Computed values

At the WC level, Mo3PtB4 (Pmmm) shows a density of states within about 0.2 eV of the Fermi energy of 0.492 states/eV per atom. According to DFT (PBEsol), orthorhombic In2AlAsSb2 (F222, orthorhombic) (+3% uniaxial strain along [001]) has a density of states within about 0.2 eV of the Fermi energy of 0.410 states/eV per atom, a strain energy per atom of 5.579 meV atom⁻¹ and a σ (uniaxial, tension positive) of 2.451 GPa. At the r²SCAN+SOC level, tetragonal V2NbGa2 (P4/mbm, tetragonal) (-1.6% uniaxial strain along [110]) shows a density of states within about 0.2 eV of the Fermi energy of 0.469 states/eV per atom. At the DFT (r2SCAN) level, tetragonal Mn8Ge (I4/mmm, tetragonal) shows a density of states within about 0.2 eV of the Fermi energy of 1.077 states/eV per atom.